First-principles data

GAM run on Ba4SnGeO8 (Pm) (remark: doubtful: it includes the strain energy of another functional's geometry) finished: E_mix (ref. Ba2GeO4 and Ba2SnO4, both Ama2) = 5.556 meV per atom